Simulation summary

Task: estimate the PBEsol ΔSCF on HSE06 geometries result for a Si atom (bonded to 1 F at 1.59 Å, 2 O at 1.62 to 1.63 Å and 1 Si at 2.28 Å; bonded to the added F; 0.4 Å into the amorphous SiO2 from the interface) at a regular Si-Si bond with added 2 F (charge 0; 0.6 Å into the Si from the interface) in a stack of SiO2 on Si(001) (model 3) (remark: atoms' shifts narrowly missed their lab check; one small model of the interface; atoms move off their sites; the frozen core made Si's shifts 12% too large in test molecules).
Answer: change in the same atom's Si 2p binding energy on introducing the defect 1.14 eV, Si 2p core-level shift in the initial-state approximation, with respect to the same atom in the absence of the defect 0.49 eV and final-state component of the Si 2p CLS vs. the same atom in the defect-free cell 0.65 eV